Computed values

the cubic LiZn (100)/orthorhombic PdSe2 (001) interface was studied in r2SCAN+rVV10, where its minimum atom–atom distance between film and substrate equals 2.38 Å and its interface dipole Δ equals -1.55 eV.
Within r2SCAN+rVV10, Pt3Sn (111)/LaOBr (001) (remark: this method failed a lab check: a work of adhesion's change between two substrates) is found to have a work of separation of 0.37 J m⁻², a work of adhesion (capped at twice the metal surface energy) of 0.37 J m⁻² and a contact angle of 142 °.